Simulation summary

* CdSrS2O8 in #148: r²SCAN (remark: doubtful) hole conductivity effective mass (directional harmonic mean) 3.091 m_0
* WV2O8 in #8: r²SCAN hole conductivity effective mass (directional harmonic mean) 2.141 m_0